Computed values

cubic TiPdPb (space group F-43m) by r2SCAN => heat of formation -0.38 eV per atom
monoclinic Tl3Y2SbSe6 (space group C2/m) by r²SCAN+rVV10 => heat of formation -1.20 eV per atom
monoclinic Ti4Pd2In5 (space group P2/m) by r2SCAN => heat of formation -0.37 eV per atom
DyBr3 (space group C2/m) by r²SCAN+rVV10 => heat of formation -2.13 eV per atom; vs expt.: DyBr3 (R-3): formation enthalpy -836.2 kJ/mol, or -2.167 eV/atom (298 K)
trigonal Cs2LaGdS4 (space group P-3m1) by r²SCAN+rVV10 => heat of formation -2.16 eV per atom
monoclinic Hg2CrF8 (space group C2/m) by r²SCAN+U+rVV10 => heat of formation -2.06 eV per atom
orthorhombic NiFeF4 (space group Pnc2) by r²SCAN+U => heat of formation -2.40 eV per atom
CoGaCrO4 (space group P4122) by r²SCAN+U => heat of formation -2.04 eV per atom
monoclinic KLaSiSe4 (space group P21) by r²SCAN+rVV10 => heat of formation -1.50 eV per atom
monoclinic CsCuAsO4 (space group C2/m) by r²SCAN+U => heat of formation -1.53 eV per atom
rhombohedral AgZn2Al2 (space group R-3m) by r2SCAN => heat of formation 0.00 eV per atom
triclinic Cu2Fe3V(PO4)6 (space group P1) by r²SCAN+U => heat of formation -2.10 eV per atom
HfZrNiP (space group P21/m) by r2SCAN => heat of formation -1.04 eV per atom
rhombohedral Eu6NpO12 (space group R-3) by r2SCAN => heat of formation -3.24 eV per atom
monoclinic Ba2AgZn6Al (space group C2/m) by r2SCAN => heat of formation -0.19 eV per atom
trigonal Pt2SnTe3 (space group P-3m1) by r²SCAN+rVV10 => heat of formation -0.43 eV per atom